Calculated properties

| Compound | Space group | System | Functional | Remark | Result |
|---|---|---|---|---|---|
| rhombohedral ZrTe2 | #166 | - | LDA | - | V/N 29.4 Å³/atom |
| orthorhombic AlNi6Ti5 | #71 | - | MACE-MPA-0 (machine-learned potential) | - | lowest zone-centre optic mode frequency (negative when imaginary) -50.77 cm^-1 |
| orthorhombic C3H20N4O10 | #42 | at 2 GPa | rVV10 | - | me* 0.63 mₑ |
| orthorhombic Ni5Co7 | #25 | - | SevenNet-l3i5 (machine-learned potential) | - | V/N 10.7 Å³/atom |
| orthorhombic Sc4P3S | #65 | - | LDA | - | N(E) within ~0.2 eV of EF 0.211 states/eV per atom |
| HgMgSeTe | Pmn21 | - | PBEsol | - | V/N 30.3 Å³/atom |
| orthorhombic GaHg2CuSe4 | #40 | - | PET-OMat-S (machine-learned potential) | - | isotropic shear modulus μ (Hill approximation) 19.44 GPa; isotropic Young's modulus in the Voigt–Reuss–Hill (VRH) scheme 51.50 GPa; highest zone-center phonon frequency of the computed cell 228.9 cm^-1; energy difference ΔE with respect to the I-4 ordered configuration 10.83 meV/atom; polycrystalline Poisson's ratio ν (Hill average) 0.324; aggregate compressional wave velocity VP 3.338 km/s |
| monoclinic Ga8LaSr | #12 | - | PBEsol | - | calculated density 6.436 g/cc; ⟨dNN⟩ 2.691 Å; a 11.22 Å; cell length b 4.431 Å; unit-cell parameter c 8.858 Å; conventional unit-cell parameter β 113.2 degrees |
| Co2Pt | C2/m | spins up-up-down-down | LDA | - | largest atomic spin magnetic moment 1.428 μB; energy relative to the state initialized with parallel spins 202.9 meV per Co atom |
| LuNi2 | Fd-3m | on the lattice of ScNi2 | PBEsol | - | lowest zone-centre optic mode frequency (negative when imaginary) 135.0 cm^-1 |
| Ba2La2O5 | P21/c | - | LDA | doubtful | me* 0.72 mₑ |
| Fe3In | P63/mmc | spins parallel | rev-vdW-DF2 | - | V/N 13.6 Å³/atom |
| tetragonal Co4Fe3Si | #139 | - | PBEsol+SOC | - | magnetization M 1.70 μB/atom |
| monoclinic Ga8Te5Se3 | #6 | Pm order with 47% unlike pairs | rev-vdW-DF2 | - | calculated direct gap Eg,dir 0.272 eV |
| C7H5As | Pc | - | rVV10 | - | V/N 12.2 Å³/atom |
| cubic GaV3C | #221 | - | HSE06 | doubtful; without LO-TO splitting | highest-frequency Γ mode without LO–TO splitting 644 cm^-1 |
| Ti6Fe7 | R-3m | - | r2SCAN-L | doubtful: it includes the strain energy of another functional's geometry | enthalpy of formation -0.21 eV per atom |
| tetragonal ScMgSi6 | #123 | - | PBEsol | - | enthalpy of formation -0.06 eV per atom |
| rhombohedral AlScYLaO6 | #146 | -1% uniaxial strain along [11-20] | r2SCAN | - | calculated direct gap Eg,dir 4.928 eV |
| trigonal PtSnZrSe6 | #156 | - | rVV10 | - | bulk modulus 40 GPa |
| orthorhombic GaAlCuCo2Ti | #25 | Pmm2 order with 50% unlike pairs | PET-OMat-S (machine-learned potential) | - | enthalpy of formation -0.35 eV per atom |
| VTaNbN3 | P3m1 | at 12 GPa | r2SCAN | - | V/N 9.7 Å³/atom |
| orthorhombic HgAg2Yb3Ge3 | #46 | - | SevenNet-l3i5 (machine-learned potential) | - | bulk modulus 57 GPa |
| BaGa2B2S7 | R32 | - | SCAN0 | - | calculated direct gap Eg,dir 3.833 eV |
| monoclinic PdTi4Hf2Sb | #6 | - | r2SCAN | - | enthalpy of formation -0.35 eV per atom |
| monoclinic SnHfS2Se2 | #10 | - | r2SCAN+rVV10 | - | calculated E_gap 0.00 eV |
| tetragonal Rh2NiHf3 | #123 | - | PBEsol | - | enthalpy of formation -0.71 eV per atom |
| rhombohedral HfLuN2 | #166 | - | PBEsol | - | enthalpy of formation -2.02 eV per atom |
| monoclinic Sn2Ni3Cu2 | #12 | - | PBEsol | - | calculated E_gap 0.00 eV |
| orthorhombic Ni4PtCo2Fe | #47 | - | optB86b-vdW | - | magnetization M 1.12 μB/atom |
| Cd2Hg2ZnSe5 | I-4m2 | - | HSE06 | - | calculated E_gap 0.78 eV |
| MgVO3 | Cmcm | +2.4% biaxial strain in the (100) plane, other dimensions held | PBEsol | - | me* 2.20 mₑ |